With AM05, we obtain for HfTi2N3(110) surface (space group I4/mmm, No. 139) (film thickness 6.5 Å) (remark: doubtful: it includes the strain energy of another functional's geometry) a surface energy γ of 1.50 J/m².
With PBEsol, we obtain for the (10-10) surface of Ag2In3 (space group P-3m1) (4.1 Å film) a surface energy γ of 0.82 J/m².
Calculations on Pb3Sn2SeTe4(100) surface (space group I4mm, No. 107) (film thickness 8.9 Å) with r2SCAN (remark: doubtful: it includes the strain energy of another functional's geometry) yield a surface energy γ of 0.23 J/m².
Calculations on tetragonal STO(100) surface (film thickness 5.5 Å) with PBEsol yield a surface energy γ of 0.97 J/m².
With LDA, we obtain for the (110) surface of chalcopyrite CuInSe2 (space group I-42d) (6.1 Å film) (remark: doubtful: it includes the strain energy of another functional's geometry) a surface energy γ of 0.49 J/m².
With LDA, we obtain for Cr2AsSb(100) surface (space group Pmn21, No. 31) (film thickness 7.3 Å) (remark: doubtful: it includes the strain energy of another functional's geometry) a surface energy γ of 1.44 J/m².
With PBE, we obtain for LiBeP(100) surface (space group P4/nmm, No. 129) (film thickness 5.4 Å) a surface energy γ of 0.80 J/m².
Calculations on a (100) slab of LiNiO2 (lithium nickelate) (space group C2/m, No. 12) (film thickness 9.5 Å) with PET-OMat-S (machine-learned potential) yield a surface energy γ of 1.20 J/m².
Calculations on a (100) slab of TaAs2 (tantalum diarsenide) (space group C2/m, No. 12) (film thickness 12.3 Å) with rSCAN (remark: doubtful: it includes the strain energy of another functional's geometry) yield a surface energy γ of 1.62 J/m².
Calculations on α-magnesium bismuthide(11-20) surface (space group P-3m1, No. 164) (film thickness 7.1 Å) with PET-OMat-S (machine-learned potential) yield a surface energy γ of 0.44 J/m².
Calculations on Al2BAs3(11-20) surface (space group P3m1, No. 156) (film thickness 3.8 Å) with PBEsol yield a surface energy γ of 0.53 J/m².
Calculations on Sc3AlN4(010) surface (space group C2/m, No. 12) (film thickness 6.2 Å) with r2SCAN (remark: doubtful: the cells may differ in a second way, such as a distortion that only some of them made, so their differences needn't come from the stated change) yield a surface energy γ of 2.62 J/m².